Calculated properties

With PBEsol+D3, we obtain for V(Se)^× in LiCuIn2Se4 (I-4, #82) (supercell size: 32 atoms, reference: pure elements) (remark: doubtful: it includes the strain energy of another functional's geometry) a formation enthalpy of 2.40 eV.
With LDA (VWN), we obtain for 2H-tantalum disulfide a density of electronic states g(E) within roughly 0.2 eV on either side of the Fermi level of 0.755 states/eV per atom.
With optB88-vdW, we obtain for thortveitite-type indium disilicate an E_f of -2.35 eV atom⁻¹.
Calculations on Sn6C5Ge (P3m1) with rVV10 yield a density of electronic states g(E) within roughly 0.4 eV on either side of the Fermi level of 0.195 states/eV per atom.
Calculations on NaAg3C2O6 (P-3m1, #164) with PBE (remark: doubtful) yield a mh* (harmonic average over directions) of 1.672 m_0.
Calculations on hexagonal ditantalum nitride (P-31m, #162) with LDA yield a density of electronic states g(E) within roughly 0.4 eV on either side of the Fermi level of 0.379 states/eV per atom.
With SCAN, we obtain for ordered Si0.5Ge0.5(0001) (P-6m2, #187) (slab thickness 12.9 Å, H-passivated) a VBM depth below vacuum of 4.57 eV.
With LDA, we obtain for BaAg2TiS4 (I222) an incompressibility of 52 GPa.
Calculations on a sheet of 1T-NbS2 (P-3m1) (5 layers) with PBE+D3(BJ) yield a density of electronic states g(E) within roughly 0.2 eV on either side of the Fermi level of 0.562 states/eV per atom.
Experimentally, SiO2 (amorphous) has a mean surface energy of 0.26 J/m² (296 K, total surface energy, anhydrous, heat of solution). With PBEsol, we obtain for a (110) slab of silica (SiO2) (C2221, #20) (13.2 Å slab) (remark: doubtful: it includes the strain energy of another functional's geometry) a surface energy γ of 1.86 J/m².
Calculations on a 2D slab of GeAsSe with PBE yield an E_vac − E_CBM of 3.75 eV.
With PBEsol, we obtain for Pt(W)^× in MoPt2-type WPt2 (Pt-rich limit, 27-atom supercell) a formation enthalpy of -0.08 eV.
Calculations on Sb4AsTe4Br (Cm, #8) with PBE+D3(BJ) (remark: doubtful: the gap is so narrow that the bands may be inverted) yield a CBM effective mass of 0.21 m_0.
With PBEsol, we obtain for CdZn2Se3 (P3m1) a calculated largest spacing between adjacent energy levels near the Fermi level of 0.756 eV and a calculated E_LUMO − E_HOMO of 0.756 eV.
With PBE+D3(BJ), we obtain for a 2D slab of Bi2Sb4Se6Te3 (C2/m, #12) (2 ML) an E_vac − E_CBM of 4.71 eV.
With PET-OMat-S (machine-learned potential), we obtain for ZnIn2TeSe3 (Cm, #8) an E_f of -0.54 eV atom⁻¹.